ZrNbC2 in R-3m / DFT (PBEsol) / mean surface energy of the equilibrium shape: 1.701 J/m² / share of the equilibrium shape on its main form of face: 100 % / flatness of the equilibrium shape: 1 / elongation of the equilibrium shape: 1 / sphericity of the equilibrium shape: 0.81 / formation energy of a 5 nm particle: -0.611 eV per atom
NaCo2Si3 in Cmcm / r2SCAN+rVV10 / volume: 14 Å³ per atom